DFT results

## Fe-Ir-Ga compound FeIrGa [P-62m]
DFT-r2SCAN results
S-wave velocity of the polycrystalline material: 2.361 km s⁻¹
Debye temperature Θ_D from the average sound velocity: 327.3 K

## Sr-Cd-Zn-Ag compound SrCd6Zn2Ag2 [Amm2]
PET-OMat-S (machine-learned potential) results
S-wave velocity of the polycrystalline material: 1.228 km s⁻¹
Debye temperature Θ_D from the average sound velocity: 146.2 K

## copper silver niobium oxide (Cu3AgNb4O12) [P1]
SevenNet-0 (machine-learned potential) results
S-wave velocity of the polycrystalline material: 2.636 km s⁻¹
Debye temperature Θ_D from the average sound velocity: 388.7 K

## CdMgBaPAs [Cmc2_1]
DFT-PBEsol results
S-wave velocity of the polycrystalline material: 2.297 km s⁻¹
Debye temperature Θ_D from the average sound velocity: 262.3 K

## CdZn3SSeTe2 [Amm2]
Stillinger-Weber (force field) results
S-wave velocity of the polycrystalline material: 2.360 km s⁻¹
Debye temperature Θ_D from the average sound velocity: 264.8 K

## Mg-Pd-Au-Zn compound Mg3Pd5AuZn3 [Imm2]
DFT-PBEsol results
S-wave velocity of the polycrystalline material: 2.452 km s⁻¹
Debye temperature Θ_D from the average sound velocity: 333.1 K

## bismuth aluminum gallium oxide (Bi2AlGaO6) [Pcc2]
SevenNet-0 (machine-learned potential) results
S-wave velocity of the polycrystalline material: 2.300 km s⁻¹
Debye temperature Θ_D from the average sound velocity: 315.8 K

## iron cobalt palladium boride (Fe3Co4PdB8) [P1]
PET-OMat-S (machine-learned potential) results
S-wave velocity of the polycrystalline material: 4.042 km s⁻¹
Debye temperature Θ_D from the average sound velocity: 667.9 K

## Ni4Sn2SeS5 [Cm]
SevenNet-l3i5 (machine-learned potential) results
remark: doubtful: it relaxed to a cell whose proportions differ from the given one's by over 8%
S-wave velocity of the polycrystalline material: 1.959 km s⁻¹
Debye temperature Θ_D from the average sound velocity: 244.8 K

## Cu3AgCd2Sn2Se8 [C2]
PET-OMat-S (machine-learned potential) results
S-wave velocity of the polycrystalline material: 1.784 km s⁻¹
Debye temperature Θ_D from the average sound velocity: 201.0 K

## Sr-Pd-Ga compound Sr2Pd6Ga [C2/m]
DFT-PBEsol results
S-wave velocity of the polycrystalline material: 2.046 km s⁻¹
Debye temperature Θ_D from the average sound velocity: 258.2 K

## GaAl3P3Sb [Amm2]
SevenNet-0 (machine-learned potential) results
S-wave velocity of the polycrystalline material: 3.038 km s⁻¹
Debye temperature Θ_D from the average sound velocity: 358.9 K

## Fe-Pt-Ni compound Fe4Pt3Ni [P4/mmm]
DFT-r2SCAN results
S-wave velocity of the polycrystalline material: 2.484 km s⁻¹
Debye temperature Θ_D from the average sound velocity: 349.7 K

## Co5Cu2 [R-3m]
DFT-PBEsol results
S-wave velocity of the polycrystalline material: 3.214 km s⁻¹
Debye temperature Θ_D from the average sound velocity: 485.8 K

## Ta3NbPd8 [Immm]
DFT-r2SCAN results
S-wave velocity of the polycrystalline material: 2.134 km s⁻¹
Debye temperature Θ_D from the average sound velocity: 285.6 K

## strontium ruthenium copper oxide (Sr2RuCuO6) [I4/m]
DFT-r2SCAN results
remark: doubtful: it relaxed to a cell whose proportions differ from the given one's by over 8%
S-wave velocity of the polycrystalline material: 2.932 km s⁻¹
Debye temperature Θ_D from the average sound velocity: 429.5 K